SrAl2O(BO3)2 (R32) | r²SCAN | conduction-band density-of-states effective mass 0.54 m_e | CB effective density of states at 300 K 1e+19 cm⁻³ | CB1–CB2 separation 1.88 eV | effective mass of holes 8.0 m_e | hole density-of-states effective mass 20 m_e | N_v at 300 K 2.2e+21 cm⁻³
FrLiMnSe₂ (I4̄m2, no. 119) | r2SCAN+rVV10 | conduction-band density-of-states effective mass 1.1 m_e | CB effective density of states at 300 K 2.7e+19 cm⁻³ | separation between the lowest conduction band and the next one of the same spin 0.06 eV | effective mass of holes 1.3 m_e | hole density-of-states effective mass 1.2 m_e | N_v at 300 K 3.2e+19 cm⁻³
Cl₉In₂Nb₃ (C2/m, no. 12) | r²SCAN | conduction-band density-of-states effective mass 16 m_e | CB effective density of states at 300 K 1.5e+21 cm⁻³ | CB1–CB2 separation 0.00 eV | effective mass of holes 2.6 m_e | hole density-of-states effective mass 2.1 m_e | N_v at 300 K 7.7e+19 cm⁻³
CdF₈LiW (I4̄, no. 82) | r2SCAN+U | conduction-band density-of-states effective mass 6.8 m_e | CB effective density of states at 300 K 4.4e+20 cm⁻³ | separation between the lowest conduction band and the next one of the same spin 1.15 eV | separation between the spin-up and spin-down conduction band minima 0.20 eV | effective mass of holes 9.1 m_e | hole density-of-states effective mass 8.2 m_e
BiCa₂K₂P (P4mm, no. 99) | r2SCAN+rVV10 | conduction-band density-of-states effective mass 0.26 m_e | CB effective density of states at 300 K 3.3e+18 cm⁻³ | CB1–CB2 separation 0.98 eV | effective mass of holes 1.8 m_e | hole density-of-states effective mass 10 m_e | N_v at 300 K 8.3e+20 cm⁻³
Cs2AgAuCl6 (I4/mmm) | r2SCAN+rVV10 | conduction-band density-of-states effective mass 2.4 m_e | CB effective density of states at 300 K 9.4e+19 cm⁻³ | CB1–CB2 separation 3.43 eV | effective mass of holes 0.49 m_e | hole density-of-states effective mass 1.4 m_e | N_v at 300 K 4e+19 cm⁻³
IInO₆Ra (P312, no. 149) | r²SCAN | conduction-band density-of-states effective mass 0.47 m_e | CB effective density of states at 300 K 8e+18 cm⁻³ | CB1–CB2 separation 3.19 eV | effective mass of holes 6.0 m_e | hole density-of-states effective mass 17 m_e | N_v at 300 K 1.7e+21 cm⁻³
As₂Ba₂FeO₆ (C2/m, no. 12) | r2SCAN+U | conduction-band density-of-states effective mass 2.2 m_e | CB effective density of states at 300 K 8.1e+19 cm⁻³ | separation between the lowest conduction band and the next one of the same spin 0.00 eV | separation between the spin-up and spin-down conduction band minima 0.02 eV | effective mass of holes 15 m_e | hole density-of-states effective mass 13 m_e
GaSiAsS (P3m1) | r2SCAN+rVV10 | conduction-band density-of-states effective mass 1.4 m_e | CB effective density of states at 300 K 4.1e+19 cm⁻³ | CB1–CB2 separation 0.40 eV | effective mass of holes 0.43 m_e | hole density-of-states effective mass 0.89 m_e | N_v at 300 K 2.1e+19 cm⁻³
AgCa₂O₆W (P1, no. 1) | r²SCAN | conduction-band density-of-states effective mass 6.7 m_e | CB effective density of states at 300 K 4.4e+20 cm⁻³ | separation between the lowest conduction band and the next one of the same spin 2.48 eV | effective mass of holes 11 m_e | hole density-of-states effective mass 14 m_e | N_v at 300 K 1.4e+21 cm⁻³
Al₂Ba₂S₅ (C2/c, no. 15) | r2SCAN+rVV10 | conduction-band density-of-states effective mass 0.74 m_e | CB effective density of states at 300 K 1.6e+19 cm⁻³ | CB1–CB2 separation 0.08 eV | effective mass of holes 2.7 m_e | hole density-of-states effective mass 4.3 m_e | N_v at 300 K 2.3e+20 cm⁻³
NaNp₂O₈Pa (C2, no. 5) | r²SCAN | conduction-band density-of-states effective mass 33 m_e | CB effective density of states at 300 K 4.7e+21 cm⁻³ | separation between the lowest conduction band and the next one of the same spin 0.18 eV | separation between the spin-up and spin-down conduction band minima 0.02 eV | effective mass of holes 12 m_e | hole density-of-states effective mass 6.2 m_e
Cl₄H₂LaPu (P6̄m2, no. 187) | r2SCAN+rVV10 | conduction-band density-of-states effective mass 20 m_e | CB effective density of states at 300 K 2.2e+21 cm⁻³ | separation between the lowest conduction band and the next one of the same spin 0.00 eV | effective mass of holes 26 m_e | hole density-of-states effective mass 15 m_e | N_v at 300 K 1.5e+21 cm⁻³
TlNiCl3 (P63/mmc) | r2SCAN+U | conduction-band density-of-states effective mass 4.9 m_e | CB effective density of states at 300 K 2.7e+20 cm⁻³ | separation between the lowest conduction band and the next one of the same spin 0.00 eV | effective mass of holes 3.6 m_e | hole density-of-states effective mass 7.5 m_e | N_v at 300 K 5.1e+20 cm⁻³
CsRb2OCl (Amm2) | r2SCAN+rVV10 | conduction-band density-of-states effective mass 0.42 m_e | CB effective density of states at 300 K 6.9e+18 cm⁻³ | CB1–CB2 separation 1.26 eV | effective mass of holes 1.3 m_e | hole density-of-states effective mass 6.4 m_e | N_v at 300 K 4.1e+20 cm⁻³
BaSr(CN2)I2 (Cm) | r2SCAN+rVV10 | conduction-band density-of-states effective mass 1.0 m_e | CB effective density of states at 300 K 2.6e+19 cm⁻³ | CB1–CB2 separation 0.45 eV | effective mass of holes 1.2 m_e | hole density-of-states effective mass 1.4 m_e | N_v at 300 K 4.1e+19 cm⁻³